| Crystal | Symmetry | System | Method | Result |
|---|---|---|---|---|
| 4H-SiC | P63mc | interstitial H next to interstitial O, 4H polytype, charge +1, Cs symmetry, atom: the defect's H, with 1 C as neighbours | DFT (r2SCAN) | Einstein frequency along the stiffest axis (all other atoms fixed) 2937 1/cm; ν̃_E (intermediate-stiffness axis, all other atoms fixed) 1485 1/cm; Einstein wavenumber along the softest principal axis (all other atoms fixed) 1036 1/cm |
| alpha-quartz SiO2 | P3221 | N on O's site next to Sn on Si's site, charge 0, C1 symmetry, atom: the defect's N, with 1 Si and 1 Sn as neighbours | DFT (r2SCAN) | Einstein frequency along the stiffest axis (all other atoms fixed) 859 1/cm; ν̃_E (intermediate-stiffness axis, all other atoms fixed) 466 1/cm; Einstein wavenumber along the softest principal axis (all other atoms fixed) 246 1/cm |
| m-hafnia | - | P(O), charge -1, at a 3-fold site of O, C1 symmetry, atom: the defect's P, with 4 Hf and 7 O as neighbours | PBEsol at r2SCAN's lattice | Einstein frequency along the stiffest axis (all other atoms fixed) 505 1/cm |
| IGZO | P2/m, no. 10 | Zn(Ga)-H(i) pair, Ga and Zn ordered in rows, charge 0, Cs symmetry, atom: the defect's H, with 1 O as neighbours | DFT (r2SCAN) | Einstein frequency along the stiffest axis (all other atoms fixed) 3465 1/cm; ν̃_E (intermediate-stiffness axis, all other atoms fixed) 848 1/cm; Einstein wavenumber along the softest principal axis (all other atoms fixed) 784 1/cm |
| beta-silicon nitride | - | B(Si)-Si(N) pair, charge +1, C1 symmetry, atom: the defect's B, with 3 N and 1 Si as neighbours | HSE06 at r2SCAN's lattice | Einstein frequency along the stiffest axis (all other atoms fixed) 892 1/cm |
| silicon | - | C(i)-O(i) pair, charge +1, Cs symmetry, atom: the defect's C, with 3 Si as neighbours | DFT (r2SCAN) | Einstein frequency along the stiffest axis (all other atoms fixed) 989 1/cm; ν̃_E (intermediate-stiffness axis, all other atoms fixed) 696 1/cm; Einstein wavenumber along the softest principal axis (all other atoms fixed) 316 1/cm |
| bixbyite indium(III) oxide | - | N(O)-Zn(In) pair, charge +1, C1 symmetry, atom: the defect's N, with 1 O, 1 Zn and 2 In as neighbours | DFT (r2SCAN) | Einstein frequency along the stiffest axis (all other atoms fixed) 753 1/cm; ν̃_E (intermediate-stiffness axis, all other atoms fixed) 417 1/cm; Einstein wavenumber along the softest principal axis (all other atoms fixed) 345 1/cm |
| wurtzite AlN | P63mc | interstitial O, charge -2, C3v symmetry, atom: the defect's O, with 3 Al as neighbours | RPBE at r2SCAN's lattice | Einstein frequency along the stiffest axis (all other atoms fixed) 629 1/cm |
| alpha-aluminum oxide | - | C(O)-Mg(Al) pair, charge +1, C1 symmetry, atom: the defect's Mg, with 5 O and 1 C as neighbours | DFT (r2SCAN) | Einstein frequency along the stiffest axis (all other atoms fixed) 544 1/cm; ν̃_E (intermediate-stiffness axis, all other atoms fixed) 385 1/cm; Einstein wavenumber along the softest principal axis (all other atoms fixed) 369 1/cm |
| wurtzite GaN | P63mc | interstitial H, charge +1, C3v symmetry, atom: the defect's H, with 1 N and 1 Ga as neighbours | DFT (r2SCAN) | Einstein frequency along the stiffest axis (all other atoms fixed) 3467 1/cm; ν̃_E (intermediate-stiffness axis, all other atoms fixed) 573 1/cm; Einstein wavenumber along the softest principal axis (all other atoms fixed) 571 1/cm |